DFT results

Mo3CoP4 [Pmn2_1] by r2SCAN+rVV10 => ΔEf -0.7 eV/atom
Al2Sn2O5 [P2_1/c] by r2SCAN+rVV10 => ΔEf -2.5 eV/atom
BiSc3O6 [Ia-3] by r2SCAN+rVV10 => ΔEf -3.2 eV/atom
SnN2O6 [P2_1] by r2SCAN+rVV10 => ΔEf -0.8 eV/atom
Tc4Os3Al [C2/m] by r²SCAN => ΔEf -0.2 eV/atom
Ba2Mn2Fe7AlO16 [P2] by r2SCAN+U => ΔEf -2.1 eV/atom
MnFe4Al3 [I4/mmm] by r²SCAN => ΔEf -0.1 eV/atom
PbY2ZrO6 [R3] by r²SCAN => ΔEf -3.3 eV/atom
Y2In3N5 [R3m] by r²SCAN => ΔEf -0.8 eV/atom
Cu4VO4 [Pban] by r2SCAN+U => ΔEf -1.1 eV/atom
Cu4FeTiO6 [Cm] by r2SCAN+U => ΔEf -1.5 eV/atom
MnIr2O5 [P4_2/mnm] by r2SCAN+U => ΔEf -1.1 eV/atom
Li7Mn20O40 [Cm] by r2SCAN+U => ΔEf -2.0 eV/atom
Sr3MgAs6O18I2 [R3] by r2SCAN+rVV10 => ΔEf -1.9 eV/atom
GaGeBi2 [P3m1] by r2SCAN+rVV10 => ΔEf 0.1 eV/atom
Nb2Te5 [P2_1/m] by r2SCAN+rVV10 => ΔEf -0.5 eV/atom
MgVO2 [Fd-3m] by r²SCAN => ΔEf -2.6 eV/atom
NbSe [P21/m], no spin by r2SCAN+rVV10 => ΔEf -0.9 eV/atom
Mn6Fe17O32 [P2/m] by r2SCAN+U => ΔEf -1.7 eV/atom
BiPo2O5F [P3m1] by r²SCAN => ΔEf -1.3 eV/atom
CuPtSe2 [Immm] by r2SCAN+rVV10 => ΔEf -0.2 eV/atom
V2GaSn [P-1] by r²SCAN => ΔEf -0.2 eV/atom
ScSi3N5 [Pbca] by r²SCAN => ΔEf -1.4 eV/atom
MgTi4Mn2 [I4/mmm] by r²SCAN => ΔEf 0.0 eV/atom